Cl3TlZn in Cc, neutral Cl monovacancy (VCl) (site 3 of 3), supercell of 30 atoms | BEEF-vdW | net spin moment of the cell 0.999 μB | largest spin moment on one atom 0.149 μB
FeMgSc2 in P4/mmm, (110) facet, film thickness 11.0 Å | MS1 | density of states within about 0.2 eV of the Fermi level 0.891 states/eV per atom
cubic Laves phase Co2Ta, W at the Co position (WCo), site fraction 1/16 | PET-OMat-S (machine-learned potential) | substitution energy 0.7 eV
Bi2Cs5Cu in R-3m | DFT-PBEsol | elastic Debye temperature 86.25 K
C3IrNP2Sr3 in Pm | DFT (r2SCAN) | mean distance from Ir to its 3 nearest neighbours 1.875 Å
Nb3Ni in Pm-3n, neutral antisite Nb on the Ni sublattice (NbNi), supercell size: 32 atoms, chemical potential limit: Ni-rich | DFT (r2SCAN) | defect formation energy 0.8 eV
Ni2SbSn in Pmmn, (100) facet, film thickness 11.9 Å | r2SCAN+rVV10 (remark: doubtful: it includes the strain energy of another functional's geometry) | surface energy 1.5 J/m2
AlHfNbO6 in P4_2nm, (100) facet, film thickness 4.7 Å | MACE-MPA-0 (machine-learned potential) | surface energy 1.0 J/m2
B4CoNi3 in Cm | DFT (r2SCAN) | mean distance from Co to its 7 nearest neighbours 2.121 Å | mean distance from Ni to its 7 nearest neighbours 2.137 Å
GeSi2Ti6 in P31m, neutral Ge monovacancy (VGe), 54-atom supercell, referenced to the pure elements | hybrid DFT (HSE06) (remark: doubtful: it includes the strain energy of another functional's geometry) | defect formation energy 3.0 eV
Magnéli phase O7Ti4 | DFT-PBEsol | density of states within about 0.4 eV of the Fermi level 0.599 states/eV per atom | spin polarisation near the Fermi level 11.21 % | largest spin moment on one atom 0.165 μB
Mo2NbTa4 in Cmmm | PET-MAD-S 1.6 (machine-learned potential) | volume 18 Å³/atom